clean amorphous InGaZnO4, surface Zn atom (bonded to 3 O, and to N of the adsorbate; 1.5 Å below the adsorbate-free surface's top heavy atom) beside intact adsorbed SiMe3(NMe2), θ = 0.86 nm⁻²
functional: r2SCAN on r2SCAN+rVV10 geometries
remark: one small patch, and a learned potential made the glass
Bader charge on Zn in the ground state: 1.27 e
net Bader charge of the core-ionized zinc atom, core-hole charge included: 1.84 e

bare wurtzite ZnO(10-10), surface Zn atom (bonded to 3 O; 1.0 Å below the adsorbate-free surface's top heavy atom) beside the adsorbed product of the step Hf(NEtMe)4 → Hf(NEtMe)3* + NEtMe*, coverage 0.75 per nm²
functional: r2SCAN on r2SCAN+rVV10 geometries
remark: the product may have lower forms
Bader charge on Zn in the ground state: 1.22 e
net Bader charge of the core-ionized zinc atom, core-hole charge included: 1.78 e